According to r2SCAN molecular dynamics, the recoil ejection of N from the surface of TiN(111), with a full layer of F in the places of the next N (one trajectory with 17.59 eV imparted along the outward normal to N lying 2.45 Å below the uppermost atom and held to the surface by 6 N-Ti bonds, 0.93 nm² surface cell at 0 K) has a kinetic energy of the N along the normal (at 3.53 fs) of 15.54 eV, a kinetic energy of the N along the normal (at 7.41 fs) of 12.18 eV, a kinetic energy of the N along the normal (at 11.01 fs) of 10.19 eV, a kinetic energy of the N along the normal (at 15.86 fs) of 7.36 eV, a kinetic energy of the N along the normal (at 21.78 fs) of 4.56 eV and a kinetic energy of the N along the normal (at 27.89 fs) of 3.14 eV.